O vacancy in low-density a-InGaZnO4 (density 5.24 g/cm³), 168-atom sample no. 5, Fermi level at the conduction band minimum, against ½O2 by HSE06 (relaxed in HSE06) (remark: a learned potential made the glass; not checked against measurements; corrected for the glass's own relaxation) => formation energy at the most stable site (charge +2) 2.12 eV
Ti5Si3 in P63/mcm, Cu migration by the vacancy mechanism, on Ti's site, paired with a vacancy of Ti by RPBE on r2SCAN geometries (remark: the same calculation in r2SCAN missed its lab check) => activation energy of diffusion at a fixed vacancy concentration 2.20 eV
hydroxylated α-Al2O3(0001) termination with 15.3 μ-OH/nm², F atom (bonded to B; accepting 2 H bonds from O; one of 3 alike) of intact adsorbed BF3, coverage 0.73 per nm² by r2SCAN ΔSCF on r2SCAN+rVV10 geometries (remark: its lab check passed, but had no case like this) => core-level F 1s binding energy (from the vacuum level of the adsorbate-free surface, calibrated to one measured line) 690.58 eV
SiO2 (amorphous, 4.1 surface OH per nm²), C atom (in a molecule with no bond to the surface; bonded to 2 H and 2 C; 0.4 Å below the adsorbate-free surface's top heavy atom) of intact adsorbed BuSH, coverage 0.69 per nm² by r2SCAN+rVV10 (remark: one small patch, and a learned potential made the glass; the surface is metastable, as it has a lower form) => bond length C-H 1.10 Å, bond length C-C 1.52 Å
gaseous NbFCl2, name: dichlorofluoroniobium by ωB97M-V without VV10//ωB97X-D3(BJ) => dipole moment 1.02 D
wurtzite GaN in P63mc, Mn on Ga's site, charge -1, spin 5/2, about C3v symmetry, nucleus: N with 3 Ga at 1.90 to 1.91 Å and 1 Mn at 2.07 Å, 2.07 Å from the atom with the most spin, mean of 3 alike by HSE06 => principal ¹⁴N hyperfine value (smallest in size) 0.70 MHz, principal ¹⁴N hyperfine value (middle in size) 0.80 MHz, principal ¹⁴N hyperfine value (largest in size) 1.71 MHz, core-polarization part of the isotropic ¹⁴N hyperfine coupling -0.29 MHz
chlorine-passivated Si(100)-2×1 surface with one chlorine atom on each dimer atom, etch step (*Si)2(*SiCl)SiCl + H2O(g) + H2O(g) → (*Si)2(*SiCl)Si(OH) + HCl(g) + H2O(g) (H2O replacing Cl, with a second H2O as the proton's relay), 1.18 nm² cell by r2SCAN+rVV10 => length of the new Si-O bond in the product 1.64 Å
reaction Ru(dmbd)* + O* → Ru* + CH3C(CH2)C(CH2)(CH3)O* on Ru(10-11), dmbd: 2,3-dimethylbutadiene by rev-vdW-DF2 (remark: the saddle is only one stage's, and another may be higher; DFT didn't follow the whole path) => Ru-C distance in the transition state (breaking bond) 3.63 Å, C-O distance in the transition state (forming bond) 1.50 Å, magnitude of the transition state's imaginary frequency (rigid slab) 46 cm-1, net Bader charge on the adsorbate in the transition state -1.05 e, zero-point correction to the forward barrier 0.00 eV
amorphous phase of W45N30O25, melt-quenched by r2SCAN on PBEsol geometries (remark: not fully relaxed; a learned potential made the glass) => rough share of the projected density of states at the Fermi level (on W) 87 %, rough share of the projected density of states at the Fermi level (on N) 7 %, rough share of the projected density of states at the Fermi level (on O) 6 %
clean Rh(111), F atom (bonded to N; one of 3 alike) of intact adsorbed NF3, coverage 1.01 per nm² by PBEsol ΔSCF on r2SCAN+rVV10 geometries (remark: not checked against measurements; at best metastable, as a reacted form is lower) => core-level F 1s binding-energy shift (relative to F bonded to N in gaseous NF3, after adding the adsorbate-free surface's work function) -4.00 eV
hydroxylated monoclinic HfO2(-111) surface (2.3 terminal OH/nm², 2.3 bridging OH/nm²), C atom (bonded to H, N and C; one of 2 alike) of intact adsorbed pyridine, coverage 0.76 per nm² by r2SCAN ΔSCF on r2SCAN+rVV10 geometries (remark: not checked against measurements) => core-level C 1s binding-energy shift (relative to C bonded to H, N and C in gaseous pyridine) 0.02 eV, initial-state part of the C 1s shift (relative to C bonded to H, N and C in gaseous pyridine) 1.22 eV, final-state (screening) part of the C 1s shift (relative to C bonded to H, N and C in gaseous pyridine) -1.20 eV
amorphous HfAl2O5, reaction Hf-O + H2O → Hf-OH + H-O of one molecule with one Hf-O bond, at one 2 Å bond picked as typical, with the attacked Hf bonded to 7 O, and the leaving O to 1 Al and 2 Hf at angles of 103° and 121° to the bond by r2SCAN+rVV10 (remark: barely checked against measurements; a learned potential made the glass; other bonds change too; probably about 0.2 eV too low, to judge by coupled cluster on molecules; the search is unsure in glasses with a metal; the attacked bond doesn't fully break) => transition-state energy (relative to the free gas and the empty glass) 1.13 eV, activation barrier (from the molecule's lowest state beside the bond) 1.09 eV
gaseous Fe(CO)3(SMe2)⁺, doublet, cation of: tricarbonyl(dimethyl sulfide)iron by r2SCAN-D4//ωB97X-D3(BJ) (remark: a ground state's spin is unsure) => electronic energy of the quartet relative to the doublet 0.41 eV
bcc Mo(100) with 8.2 C atoms per nm², deposited at random and annealed, mean of 2 samples, 159 Å² surface cell by r2SCAN (remark: the bare face reconstructs in this cell) => mean Mo-C bond length between added atoms and the substrate 2.20 Å
zinc- and silicon-codoped wurtzite AlN, with 4.17% and 4.17% of cation sites occupied, respectively, stress-free, one quasi-random Al44Zn2Si2N48 cell by PBEsol (remark: the same calculation in HSE06 missed its lab check) => calculated band gap (counting any defect levels) 3.7 eV
isolated neutral He–Co atom pair, lowest electronic state found, classical scattering by the repulsive part of the potential, by centre-of-mass energy by scalar-relativistic MP2 (remark: not checked against measurements; less sure, as one determinant describes the pair poorly) => momentum-transfer cross section (at 100 eV) 1.12 Å², momentum-transfer cross section (at 300 eV) 0.548 Å², momentum-transfer cross section (at 1000 eV) 0.221 Å², momentum-transfer cross section (at 3000 eV) 0.0776 Å²